Calculated properties

1. intermetallic CoNi<sub>2</sub> (I4<sub>1</sub>/amd): BEEF-vdW near-Fermi-level density of states (DOS, window half-width ≈ 0.4 eV) 1.245 states/eV per atom, spin polarisation near the Fermi level -74.43 %, largest atomic spin magnetic moment 1.727 μ_B
2. Sc<sub>4</sub>AsTe<sub>4</sub> (I4/m): HISS near-Fermi-level density of states (DOS, window half-width ≈ 0.4 eV) 0.319 states/eV per atom
3. Ti<sub>2</sub>GaC MAX phase, O substitutional on C, substituted fraction x = 1/8: DFT (PBEsol) near-Fermi-level density of states (DOS, window half-width ≈ 0.4 eV) 0.378 states/eV per atom
4. Hf<sub>4</sub>CN<sub>3</sub> (C2/m): DFT (PBEsol) near-Fermi-level density of states (DOS, window half-width ≈ 0.4 eV) 0.263 states/eV per atom
5. CsCl-type RuSi (Pm-3m), Cu substituting for Si, 1 in 16: DFT (PBEsol) near-Fermi-level density of states (DOS, window half-width ≈ 0.4 eV) 0.246 states/eV per atom
6. MnSn2 (I4/mcm), Ta substituting for Mn, 1 in 8: DFT (r2SCAN) near-Fermi-level density of states (DOS, window half-width ≈ 0.4 eV) 0.606 states/eV per atom, spin polarisation near the Fermi level -25.40 %, total magnetization of the cell 21.93 μ_B, largest atomic spin magnetic moment 3.702 μ_B
7. Ni8Pd2Al5Ga (I4/mmm): DFT (r2SCAN) near-Fermi-level density of states (DOS, window half-width ≈ 0.4 eV) 0.404 states/eV per atom, E<sub>mix</sub> (ref. Ni<sub>4</sub>PdAl<sub>3</sub> and Ni<sub>4</sub>PdGa<sub>3</sub>, both P4/mmm) -5.239 meV per atom
8. intermetallic HfTaPd<sub>6</sub> (P6<sub>3</sub>/mmc), neutral Ta vacancy, 48-site supercell: hybrid DFT (HSE06) near-Fermi-level density of states (DOS, window half-width ≈ 0.4 eV) 0.183 states/eV per atom
9. tantalum niobium carbide Ta<sub>3</sub>NbC<sub>4</sub> (R-3m), Ti substitutional on Ta (site 3 of 3), doped with 16.7% titanium: DFT (PBEsol) near-Fermi-level density of states (DOS, window half-width ≈ 0.4 eV) 0.315 states/eV per atom
10. Al<sub>8</sub>C<sub>3</sub>N<sub>4</sub> (R-3m), Si substitutional on Al (next to 3 C), doped with 12.5% silicon: r2SCAN-L near-Fermi-level density of states (DOS, window half-width ≈ 0.4 eV) 0.126 states/eV per atom
11. L12 TiAl<sub>3</sub> (Pm-3m), Ta substitutional on Ti, substituted fraction x = 1/8: DFT (PBEsol) near-Fermi-level density of states (DOS, window half-width ≈ 0.4 eV) 0.562 states/eV per atom
12. intermetallic Ti<sub>2</sub>WCo<sub>9</sub> (R3m), neutral Ti antisite on the Co site (site 1 of 3), 36-site supercell: MS-PBEl near-Fermi-level density of states (DOS, window half-width ≈ 0.4 eV) 0.831 states/eV per atom
13. RaCoTeO<sub>6</sub> (P312): LAK near-Fermi-level density of states (DOS, window half-width ≈ 0.4 eV) 0.306 states/eV per atom, spin polarisation near the Fermi level -98.53 %, largest atomic spin magnetic moment 0.705 μ_B
14. intermetallic HfTaNi<sub>6</sub> (P-6m2): HISS near-Fermi-level density of states (DOS, window half-width ≈ 0.4 eV) 0.256 states/eV per atom
15. intermetallic Au<sub>5</sub>In<sub>9</sub>Sn (Cm), Pd substitutional on Au (site 1 of 5), substituted fraction x = 1/15: DFT (r2SCAN) near-Fermi-level density of states (DOS, window half-width ≈ 0.4 eV) 0.334 states/eV per atom
16. Hf3Co3Ga (Cmcm), Si substituting for Ga, 1 in 6: r2SCAN+SOC near-Fermi-level density of states (DOS, window half-width ≈ 0.4 eV) 0.773 states/eV per atom
17. B1 HfC, Sr substitutional on Hf, substituted fraction x = 1/16: TM near-Fermi-level density of states (DOS, window half-width ≈ 0.4 eV) 0.229 states/eV per atom
18. A15 Nb<sub>3</sub>Ir, Mn substitutional on Nb, substituted fraction x = 1/24: DFT (PBEsol) near-Fermi-level density of states (DOS, window half-width ≈ 0.4 eV) 0.782 states/eV per atom, spin polarisation near the Fermi level 1.56 %, largest atomic spin magnetic moment 2.169 μ_B
19. TiV<sub>3</sub>C<sub>2</sub>Ge<sub>2</sub> (P3m1): r2SCAN+D3(BJ)-ATM near-Fermi-level density of states (DOS, window half-width ≈ 0.4 eV) 0.562 states/eV per atom
20. intermetallic BaCu<sub>3</sub>In (I4mm): DFT (PBEsol) near-Fermi-level density of states (DOS, window half-width ≈ 0.4 eV) 0.477 states/eV per atom
21. Zr<sub>6</sub>CN<sub>2</sub> (P-31m), neutral N vacancy, 27-site supercell: DFT (r2SCAN) near-Fermi-level density of states (DOS, window half-width ≈ 0.4 eV) 0.774 states/eV per atom
22. Fe6Co5Pd (P-3m1): DFT (r2SCAN) near-Fermi-level density of states (DOS, window half-width ≈ 0.4 eV) 0.583 states/eV per atom, spin polarisation near the Fermi level -53.56 %, largest atomic spin magnetic moment 3.162 μ_B
23. intermetallic Ag<sub>7</sub>Al (P4/mmm), neutral Ag vacancy (site 3 of 4), 32-site supercell: DFT (PBEsol) (remark: doubtful) near-Fermi-level density of states (DOS, window half-width ≈ 0.4 eV) 0.305 states/eV per atom
24. Y5Ag (P4/mmm), Sc substituting for Y (site 1 of 3), 1 in 20: MS-PBEl near-Fermi-level density of states (DOS, window half-width ≈ 0.4 eV) 1.483 states/eV per atom